cubic strontium tin oxide (Pm-3m) by G0W0 with the Bethe-Salpeter equation (from r²SCAN) -> energy of the lowest direct exciton by G0W0 and the Bethe-Salpeter equation 4.43 eV